First-principles data

Task: estimate the HSE06 result for the (001) facet of intermetallic AuAl (P4/nmm, no. 129) (5.3-Å-thick slab) (remark: doubtful).
Answer: density of states within about 0.2 eV of the Fermi energy 0.236 states/eV per atom

Q: What does r2SCAN+rVV10 give for the (10-11) facet of intermetallic Ag2CuAl2 (R-3m, no. 166) (9.9-Å-thick slab)?
A: The density of states within about 0.2 eV of the Fermi energy is 0.306 states/eV per atom.

Q: What does MS-PBEl give for the (10-11) facet of TaNiSi (tantalum nickel silicide) (R-3m, no. 166) (9.9-Å-thick slab)?
A: The density of states within about 0.2 eV of the Fermi energy is 0.686 states/eV per atom.

Q: What does r2SCAN+SOC give for the (10-10) facet of intermetallic Y3RhGa3Sn2 (P-62m, no. 189) (6.2-Å-thick slab) (remark: doubtful)?
A: The density of states within about 0.2 eV of the Fermi energy is 0.589 states/eV per atom.

Task: estimate the HSE06+D3(BJ) result for a freestanding sheet of TaSnS4 (tantalum tin sulfide) (C2/m, no. 12) (5 layers thick).
Answer: density of states within about 0.2 eV of the Fermi energy 0.323 states/eV per atom

Q: What does r2SCAN-L give for Ti2VMoC4 (titanium vanadium molybdenum carbide) (R3m, no. 160)?
A: The density of states within about 0.2 eV of the Fermi energy is 0.466 states/eV per atom.

Q: What does HSE06 give for a (100) surface slab of FeGe2 (iron germanide) (approximately 9 Å thick, with Pb on the outermost Ge sites)?
A: The density of states within about 0.2 eV of the Fermi energy is 0.350 states/eV per atom, the spin polarisation in the vicinity of the Fermi level is -19.48 % and the largest on-site spin moment is 2.652 Bohr magnetons.

Q: What does r2SCAN give for intermetallic Mg4Pd2Ag3 (P-3m1, no. 164)?
A: The density of states within about 0.2 eV of the Fermi energy is 0.333 states/eV per atom.

Q: What does PBEsol give for the (110) facet of intermetallic RuPdZnGa (F-43m, no. 216) (8.5-Å-thick slab)?
A: The density of states within about 0.2 eV of the Fermi energy is 0.568 states/eV per atom.

Task: estimate the BEEF-vdW result for intermetallic Zr4ZnIn (C2/m, no. 12).
Answer: density of states within about 0.2 eV of the Fermi energy 0.908 states/eV per atom

Q: What does PBEsol give for a (101) surface slab of intermetallic NbRh (around 11 Å in thickness)?
A: The density of states within about 0.2 eV of the Fermi energy is 0.728 states/eV per atom.

Q: What does SG4 give for the (11-20) facet of Y2C electride (R-3m, no. 166) (10.7-Å-thick slab)?
A: The density of states within about 0.2 eV of the Fermi energy is 0.879 states/eV per atom.